DFT results

NaCuSe (P63/mmc) was studied in DFT-r2SCAN, where its shear modulus (Hill average) equals 24.01 GPa, its Young's modulus (Hill average) equals 60.98 GPa, its elastic constant C11 equals 128.2 GPa, its elastic constant C12 equals 56.33 GPa and its elastic constant C13 equals 16.86 GPa.
Within DFT-r2SCAN, ScTe4 (No. 124) is found to have a shear modulus (Hill average) of 18.13 GPa, a Young's modulus (Hill average) of 43.94 GPa, an elastic constant C11 of 67.15 GPa, an elastic constant C12 of 21.34 GPa, an elastic constant C13 of 2.05 GPa and an elastic constant C33 of 50.48 GPa.
Ti3Te2Se (No. 155) was studied in DFT-PBEsol, where its shear modulus (Hill average) equals 72.38 GPa, its Young's modulus (Hill average) equals 177.2 GPa, its elastic constant C11 equals 161.3 GPa, its elastic constant C12 equals 57.05 GPa, its elastic constant C13 equals 79.64 GPa and its elastic constant C33 equals 234.2 GPa.
Within PET-MAD-S 1.6 (machine-learned potential), K3BBi2 (No. 15) is found to have a shear modulus (Hill average) of 6.59 GPa, a Young's modulus (Hill average) of 16.94 GPa, a Poisson's ratio (Hill average) of 0.284, a longitudinal speed of sound in a polycrystal of 2.372 km/s, a transverse speed of sound in a polycrystal of 1.302 km/s and an elastic Debye temperature of 127.6 K.
ScAu3O6 (No. 2) was studied in MACE-MPA-0+D3(BJ) (machine-learned potential) (remark: doubtful), where its shear modulus (Hill average) equals 28.12 GPa, its Young's modulus (Hill average) equals 76.71 GPa, its Poisson's ratio (Hill average) equals 0.364, its longitudinal speed of sound in a polycrystal equals 3.876 km/s, its transverse speed of sound in a polycrystal equals 1.793 km/s and its elastic Debye temperature equals 250.1 K.
Ca3AlNSb2 (No. 71) was studied in MACE-MPA-0 (machine-learned potential), where its shear modulus (Hill average) equals 27.94 GPa, its Young's modulus (Hill average) equals 71.50 GPa, its Poisson's ratio (Hill average) equals 0.280, its longitudinal speed of sound in a polycrystal equals 4.707 km/s, its transverse speed of sound in a polycrystal equals 2.603 km/s and its elastic Debye temperature equals 302.4 K.
Within PET-MAD-S 1.6 (machine-learned potential), ordered Mg0.8Zn0.2Se0.2Te0.8 (No. 8) is found to have a shear modulus (Hill average) of 15.59 GPa, a Young's modulus (Hill average) of 41.34 GPa, a Poisson's ratio (Hill average) of 0.326, a longitudinal speed of sound in a polycrystal of 3.876 km/s, a transverse speed of sound in a polycrystal of 1.969 km/s and an elastic Debye temperature of 209.0 K.
ScCo2 (No. 227) was studied in MACE-MPA-0 (machine-learned potential), where its shear modulus (Hill average) equals 51.50 GPa, its Young's modulus (Hill average) equals 138.0 GPa, its elastic constant C11 equals 196.0 GPa, its elastic constant C12 equals 117.1 GPa, its elastic constant C44 equals 61.55 GPa and its Poisson's ratio (Hill average) equals 0.340.
Within MACE-MPA-0 (machine-learned potential), CaMgCu2Sb2 (No. 164) is found to have a shear modulus (Hill average) of 21.01 GPa, a Young's modulus (Hill average) of 55.85 GPa, an elastic constant C11 of 113.8 GPa, an elastic constant C12 of 53.17 GPa, an elastic constant C13 of 30.37 GPa and an elastic constant C33 of 64.20 GPa.
Within DFT-r2SCAN, MgSnN2 (Cm) is found to have a shear modulus (Hill average) of 64.20 GPa, a Young's modulus (Hill average) of 165.8 GPa, a Poisson's ratio (Hill average) of 0.292, a longitudinal speed of sound in a polycrystal of 6.556 km/s and a transverse speed of sound in a polycrystal of 3.555 km/s.
Within DFT-PBEsol, CaPdBN (P4/nmm) is found to have a shear modulus (Hill average) of 72.02 GPa, a Young's modulus (Hill average) of 183.1 GPa, an elastic constant C11 of 203.7 GPa, an elastic constant C12 of 93.17 GPa, an elastic constant C13 of 83.75 GPa and an elastic constant C33 of 279.8 GPa.
WCo2 (C2/m) was studied in PET-OMat-S (machine-learned potential), where its shear modulus (Hill average) equals 110.9 GPa, its Young's modulus (Hill average) equals 290.8 GPa, its Poisson's ratio (Hill average) equals 0.311, its longitudinal speed of sound in a polycrystal equals 5.435 km/s, its transverse speed of sound in a polycrystal equals 2.847 km/s and its elastic Debye temperature equals 411.8 K.
Within Stillinger-Weber (force field), ordered Cd0.75Hg0.25S0.25Se0.75 (No. 156) is found to have a shear modulus (Hill average) of 29.54 GPa, a Young's modulus (Hill average) of 75.43 GPa, an elastic constant C11 of 98.48 GPa, an elastic constant C12 of 38.10 GPa, an elastic constant C13 of 33.23 GPa and an elastic constant C33 of 101.0 GPa.
Within EAM (force field), Fe6PtPd (Fm-3m) is found to have a shear modulus (Hill average) of 43.16 GPa, a Young's modulus (Hill average) of 117.7 GPa, an elastic constant C11 of 165.1 GPa, an elastic constant C12 of 133.8 GPa, an elastic constant C44 of 82.55 GPa and a Poisson's ratio (Hill average) of 0.364.
Within rev-vdW-DF2, Li2Bi2O2SSe (No. 99) is found to have a shear modulus (Hill average) of 35.65 GPa, a Young's modulus (Hill average) of 90.98 GPa, an elastic constant C11 of 135.8 GPa, an elastic constant C12 of 55.44 GPa and an elastic constant C13 of 40.20 GPa.
Within MACE-MPA-0 (machine-learned potential), Ga3Al2P2Sb3 (I-4m2) (on the lattice of Ga3Al2As2Sb3) is found to have a shear modulus (Hill average) of 29.53 GPa, a Young's modulus (Hill average) of 73.19 GPa, an elastic constant C11 of 87.94 GPa, an elastic constant C12 of 15.55 GPa, an elastic constant C13 of 35.01 GPa and an elastic constant C33 of 74.76 GPa.